{"formula": "MgBe4TeSe4", "sg": "I-4", "xc": "r2SCAN+rVV10", "heat of formation [eV per atom]": -0.9}
{"formula": "Mo2MnB2", "sg": "P4/mbm", "case": "(211) surface", "xc": "DFT (r2SCAN)", "work function [eV]": 4.4}
{"formula": "Li₂HfTiRh₂GeSi", "sg": "R3m", "xc": "r2SCANh", "theoretical band-gap energy [eV]": 2.0}
{"formula": "Zn₆Sn₅Sb₁₂", "sg": "I4̄3m", "xc": "DFT (r2SCAN)", "theoretical density [g cm⁻³]": 5.05, "decomposition energy ΔE_d (compound minus competing phases) [meV atom⁻¹]": 121, "E_coh per atom [eV per atom]": 2.41}
{"formula": "Pb₃Hf₂S₇", "sg": "Cmc2₁", "xc": "HSE06, on the structure from r2SCAN+rVV10, of the electrons alone, at long wavelengths", "HSE06 birefringence": 0.047, "refractive index from the HSE06 hybrid functional": 2.906}
{"formula": "ScCo₂B₂", "sg": "Imm2", "xc": "DFT (r2SCAN)", "heat of formation [eV per atom]": -0.4}
{"formula": "HfNb", "sg": "Pm3̄m", "xc": "DFT (r2SCAN)", "bulk elastic modulus [GPa]": 91}
{"formula": "PrCu2Al3", "sg": "P6/mmm", "xc": "DFT (r2SCAN)", "remark": "4f moments left out", "total magnetic moment per atom [μB per atom]": 0.0}